First-principles data

Compound  Space group  Functional  Electron band mass [m_0]
KNaLi2Be4P4  C2/m  vdW-DF2  0.46
Na2SrSnBr6  R3  r²SCAN  1.26